First-principles data

When CsPoF6 (R-3m) is calculated with r2SCAN, the in-plane electron effective mass m*<sub>ab</sub> is 5.0 m_e. When Cl<sub>2</sub>I<sub>2</sub>NiTl<sub>2</sub> (No. 69) is calculated with r2SCAN+U+rVV10, the effective electron mass in the a direction is 19 m_e. When I<sub>3</sub>Nb (No. 15) is calculated with r2SCAN+rVV10, the m<sub>e</sub>* along b is 5.6 m_e, the conduction-band effective mass along c is 8.0 m_e and the effective electron mass in the a direction is 40 m_e. When F<sub>6</sub>MnPd (No. 148) is calculated with r2SCAN+U, the in-plane electron effective mass m*<sub>ab</sub> is 8.0 m_e and the conduction-band effective mass along c is 5.9 m_e. When Cl<sub>12</sub>La<sub>7</sub>Tc (No. 148) is calculated with r2SCAN+rVV10, the in-plane electron effective mass m*<sub>ab</sub> is 47 m_e and the conduction-band effective mass along c is 0.85 m_e. When BiCa<sub>5</sub>P<sub>2</sub> (No. 140) is calculated with r2SCAN+rVV10, the in-plane electron effective mass m*<sub>ab</sub> is 0.42 m_e and the conduction-band effective mass along c is 0.99 m_e. We ran r2SCAN+rVV10 on AgTcO4F (P-1) and found that its effective mass of electrons at an angle of 13° to the normal of the ab plane is 5.5 m_e, its electron effective mass m<sub>e</sub>* (14° off the b-axis) is 8.8 m_e and its electron effective mass at 11° from the a axis is 28 m_e. We ran r2SCAN on Ag<sub>7</sub>F<sub>12</sub>Y (No. 2) and found that its electron effective mass m* along a direction tilted 25° from the reciprocal axis a* is 13 m_e and its electron effective mass m<sub>e</sub>* (7° off the b-axis) is 32 m_e.